Calculated properties

At the MACE-MPA-0 (machine-learned potential) level, Ba2NbSnO6 in Fm-3m shows a ΔEf of -2.6 eV/atom.
According to r2SCAN, TaZr2MoP4 in Pmm2 has a ΔEf of -1.1 eV/atom.
According to PBEsol, W4C3 in R3m has a ΔEf of 0.1 eV/atom.
At the r2SCAN level, CsK2Nb3O9 in P3m1 shows a ΔEf of -2.7 eV/atom.
According to LDA, AlZrCN in R3m (remark: doubtful: it includes the strain energy of another functional's geometry) has a ΔEf of -1.0 eV/atom.
According to PET-OMat-S (machine-learned potential), NiPt5Fe2 in I4/mmm has a ΔEf of -0.2 eV/atom.
According to AM05, CdZn2SSe2 in Cm (remark: doubtful: it includes the strain energy of another functional's geometry) has a ΔEf of -0.6 eV/atom.
At the LDA level, YAgNi in Imma (remark: doubtful: it includes the strain energy of another functional's geometry) shows a ΔEf of -0.2 eV/atom.
According to MS0, Li5PTe in P4/mmm has a ΔEf of -0.8 eV/atom.
According to LAK, Rh2PdAl3 in P4/mmm has a ΔEf of -1.0 eV/atom.
According to r2SCAN, Na2BaPtO4 in I-4m2 has a ΔEf of -1.6 eV/atom.
According to SevenNet-0 (machine-learned potential), La2C in P4/mmm has a ΔEf of 0.0 eV/atom.
According to mBEEF, Sc3Ge in Pm-3m has a ΔEf of -0.3 eV/atom.
At the SOGGA11 level, MoW2Mn6Pt3 in C2/m (remark: doubtful: it includes the strain energy of another functional's geometry) shows a ΔEf of -0.2 eV/atom.
According to r2SCAN, Al8C2S7O in Cm has a ΔEf of -1.1 eV/atom.
According to PBEsol+D3(BJ), Ca3STe2 in I4/mmm has a ΔEf of -1.9 eV/atom.